With DFT-r2SCAN, we obtain for dolomite-type BaSnB2O6 a barium phonon band centre of 94 cm⁻¹, a tin phonon band centre of 212 cm⁻¹, a boron phonon band centre of 899 cm⁻¹ and an oxygen phonon band centre of 492 cm⁻¹. With r²SCAN+rVV10, we obtain for Zn(N3)2 (P21/c) a zinc phonon band centre of 169 cm⁻¹ and a nitrogen phonon band centre of 653 cm⁻¹. Calculations on RhSb3 (Im-3) with DFT-r2SCAN yield an average phonon frequency of 150 cm⁻¹, a ΘD from the first moment of the phonon DOS of 289 K, a largest gap in the vibrational density of states (VDOS) of 0 cm⁻¹, a zero-point energy of 28.0 meV/atom and a constant-volume specific heat capacity at 298 K of 0.203 J/g·K. With DFT-r2SCAN, we obtain for CuYSrS3 (P21/m, #11) a strontium phonon band centre of 112 cm⁻¹, an yttrium phonon band centre of 152 cm⁻¹, a copper phonon band centre of 113 cm⁻¹ and a sulfur phonon band centre of 230 cm⁻¹. With DFT-r2SCAN, we obtain for Sr2SmNbO6 (P21/c) a strontium phonon band centre of 129 cm⁻¹, a samarium phonon band centre of 146 cm⁻¹, a niobium phonon band centre of 246 cm⁻¹ and an oxygen phonon band centre of 376 cm⁻¹. With r²SCAN+U, we obtain for MgMnTeO6 (P-31c) a magnesium phonon band centre of 259 cm⁻¹, a manganese phonon band centre of 359 cm⁻¹, a tellurium phonon band centre of 255 cm⁻¹ and an oxygen phonon band centre of 493 cm⁻¹. With r²SCAN+U, we obtain for CrGaF6 (R-3, #148) a gallium phonon band centre of 259 cm⁻¹, a chromium phonon band centre of 344 cm⁻¹ and a fluorine phonon band centre of 335 cm⁻¹. Calculations on ZnK4As2 (R-3m, #166) with r²SCAN+rVV10 yield a potassium phonon band centre of 100 cm⁻¹, a zinc phonon band centre of 144 cm⁻¹ and an arsenic phonon band centre of 117 cm⁻¹. With DFT-r2SCAN, we obtain for TlFr2F3 (Cmcm, #63) a francium phonon band centre of 46 cm⁻¹, a thallium phonon band centre of 62 cm⁻¹ and a fluorine phonon band centre of 150 cm⁻¹. With DFT-r2SCAN, we obtain for ordered Cd0.75Zn0.25O (Pmn21, #31) a cadmium phonon band centre of 120 cm⁻¹, a zinc phonon band centre of 181 cm⁻¹ and an oxygen phonon band centre of 404 cm⁻¹. With DFT-r2SCAN, we obtain for InMnCu2S4 (I-42m, #121) a copper phonon band centre of 126 cm⁻¹, a manganese phonon band centre of 175 cm⁻¹, an indium phonon band centre of 120 cm⁻¹ and a sulfur phonon band centre of 257 cm⁻¹. Calculations on PdLaAs (P63/mmc, #194) with DFT-r2SCAN yield a lanthanum phonon band centre of 98 cm⁻¹, a palladium phonon band centre of 106 cm⁻¹ and an arsenic phonon band centre of 151 cm⁻¹. Calculations on BeZnS2 (R3m, #160) with DFT-r2SCAN yield a zinc phonon band centre of 164 cm⁻¹, a beryllium phonon band centre of 446 cm⁻¹ and a sulfur phonon band centre of 287 cm⁻¹. Calculations on CrNdGe3 (P63/mmc, #194) with DFT-r2SCAN yield a neodymium phonon band centre of 93 cm⁻¹, a chromium phonon band centre of 198 cm⁻¹ and a germanium phonon band centre of 160 cm⁻¹. Calculations on tetragonal CsN3 (I4/mcm) with DFT-r2SCAN yield a cesium phonon band centre of 55 cm⁻¹ and a nitrogen phonon band centre of 595 cm⁻¹. With r²SCAN+U, we obtain for Cr4Co3LaO12 (Im-3, #204) a lanthanum phonon band centre of 146 cm⁻¹, a cobalt phonon band centre of 270 cm⁻¹, a chromium phonon band centre of 324 cm⁻¹ and an oxygen phonon band centre of 468 cm⁻¹. With DFT-r2SCAN, we obtain for Au2PdO4 (P4/ncc, #130) an average phonon frequency of 344 cm⁻¹, a ΘD from the first moment of the phonon DOS of 661 K, a largest gap in the vibrational density of states (VDOS) of 256 cm⁻¹, a zero-point energy of 64.1 meV/atom and a constant-volume specific heat capacity at 298 K of 0.238 J/g·K. With r²SCAN+U, we obtain for Ni2SrF6 (P-31m, #162) a strontium phonon band centre of 138 cm⁻¹, a nickel phonon band centre of 237 cm⁻¹ and a fluorine phonon band centre of 288 cm⁻¹. Calculations on YSiO (R-3m, #166) with DFT-r2SCAN yield an yttrium phonon band centre of 177 cm⁻¹, a silicon phonon band centre of 304 cm⁻¹ and an oxygen phonon band centre of 394 cm⁻¹. Calculations on Pt5MgAs (P4/mmm, #123) with DFT-r2SCAN yield a magnesium phonon band centre of 260 cm⁻¹, a platinum phonon band centre of 113 cm⁻¹ and an arsenic phonon band centre of 190 cm⁻¹. With DFT-r2SCAN, we obtain for ordered MgSiAs0.5P1.5 (C2, #5) a magnesium phonon band centre of 244 cm⁻¹, a silicon phonon band centre of 349 cm⁻¹, an arsenic phonon band centre of 171 cm⁻¹ and a phosphorus phonon band centre of 291 cm⁻¹. With DFT-r2SCAN, we obtain for Al3Zr5N (P63/mcm, #193) a zirconium phonon band centre of 158 cm⁻¹, an aluminum phonon band centre of 260 cm⁻¹ and a nitrogen phonon band centre of 430 cm⁻¹. Calculations on Sn2Se3 (Cc) with r²SCAN+rVV10 yield a tin phonon band centre of 114 cm⁻¹ and a selenium phonon band centre of 122 cm⁻¹. With r²SCAN+U, we obtain for NbSnTiO6 (P-31c, #163) a titanium phonon band centre of 280 cm⁻¹, a tin phonon band centre of 171 cm⁻¹, a niobium phonon band centre of 223 cm⁻¹ and an oxygen phonon band centre of 419 cm⁻¹. With DFT-r2SCAN, we obtain for RhTaGe (Pnma, #62) a tantalum phonon band centre of 119 cm⁻¹, a rhodium phonon band centre of 177 cm⁻¹ and a germanium phonon band centre of 227 cm⁻¹. With DFT-r2SCAN, we obtain for PdBi2O4 (P4/ncc, #130) a bismuth phonon band centre of 104 cm⁻¹, a palladium phonon band centre of 200 cm⁻¹ and an oxygen phonon band centre of 396 cm⁻¹. Calculations on ZnBeGe2N4 (I-4) with DFT-r2SCAN yield a zinc phonon band centre of 207 cm⁻¹, a beryllium phonon band centre of 560 cm⁻¹, a germanium phonon band centre of 284 cm⁻¹ and a nitrogen phonon band centre of 613 cm⁻¹. With DFT-r2SCAN, we obtain for TiRhMnS4 (Cm, #8) a manganese phonon band centre of 140 cm⁻¹, a rhodium phonon band centre of 151 cm⁻¹, a titanium phonon band centre of 218 cm⁻¹ and a sulfur phonon band centre of 253 cm⁻¹. Calculations on tetragonal bismuth oxybromide (P4/nmm, #129) with r²SCAN+rVV10 yield a bismuth phonon band centre of 97 cm⁻¹, an oxygen phonon band centre of 377 cm⁻¹ and a bromine phonon band centre of 101 cm⁻¹. Calculations on Fe4ThP12 (Im-3, #204) with DFT-r2SCAN yield a thorium phonon band centre of 91 cm⁻¹, an iron phonon band centre of 309 cm⁻¹ and a phosphorus phonon band centre of 335 cm⁻¹. With r²SCAN+U, we obtain for AgFeC2O6 (R-3, #148) a silver phonon band centre of 85 cm⁻¹, an iron phonon band centre of 236 cm⁻¹, a carbon phonon band centre of 992 cm⁻¹ and an oxygen phonon band centre of 517 cm⁻¹. With DFT-r2SCAN, we obtain for PtScP (Pnma, #62) an average phonon frequency of 202 cm⁻¹, a ΘD from the first moment of the phonon DOS of 388 K, a largest gap in the vibrational density of states (VDOS) of 17 cm⁻¹, a zero-point energy of 37.6 meV/atom and a constant-volume specific heat capacity at 298 K of 0.251 J/g·K.